Calculated properties

Compound	Space group	Theory	Result
Ca9Fe2N8	No. 12	r²SCAN	energy above the ground-state hull 61 meV per atom; cohesive energy 4.38 eV atom⁻¹; density 2.98 g/cm3
W2O2Te3Se4Cl8	No. 9	r²SCAN+U+rVV10 shifted to the HSE06 gap	calculated absorption onset energy minus bandgap 0.34 eV; direct absorption edge (α = 10 μm⁻¹) 2.36 eV; linear absorption coefficient (direct transitions, 589 nm) 2.8 per μm; photovoltaic efficiency limit of a 0.5 μm film from direct optical transitions 22.8 %
MnPtSbO6	Pc	r²SCAN+U	average manganese spin moment with its induced spin polarisation included 4 μB
La4SnTe3	No. 139	r²SCAN+rVV10	bulk modulus B 58 GPa
AuVO4	No. 9	r²SCAN+rVV10 shifted to the HSE06 gap	n(0) 2.22; ion-clamped dielectric constant 4.92; n at 589 nm 2.34; Δn(λ → ∞) 0.542; birefringence at 589 nm 0.649; Abbe no. 12
Ta4InSiC2	No. 187	r²SCAN	ΔHf -0.5 eV atom⁻¹
La6RhAg5	No. 65	r²SCAN	average imaginary part of the interband relative permittivity (800–2500 nm) 26
C28H22CuN4O6	No. 2	r²SCAN+rVV10	average Bader volume per N atom 12.3 Å3; average Bader volume per H atom 6.3 Å3; average Bader volume per Cu atom 10.0 Å3; average Bader volume per C atom 9.9 Å3; average Bader volume per O atom 16.7 Å3
Y2Cu3Al	No. 194	r²SCAN	unscreened Drude ħω_p 3.91 eV; lowest principal unscreened plasma frequency 3.79 eV; lowest volume plasmon energy Ep 13.65 eV; −ε1/ε2 at 633 nm 0.28; solar absorptance αs (opaque) 38 %; VLT (10 nm film) 24 %
C8H2I3NO4Pb	No. 144	r²SCAN+rVV10	average volume per atom 16 A^3/atom
Pd3Au2Sb2	No. 12	r²SCAN	ε2^inter(3 eV) 14; ε2^inter(5 eV) 8.3
Na3Tl3ZnBr8	R-3m	r²SCAN+rVV10	average volume per atom 31 A^3/atom